Computed values

Calculations on Cu solute at the Σ9 (114)[1-10] STGB in fcc Ir (GB solute coverage = 0.8 atoms nm⁻²) with r²SCAN (remark: this method missed its lab check; a lower structure may exist) yield a segregation energy from its most stable site in bulk Ir (negative if bound) (most stable site) of -0.46 eV.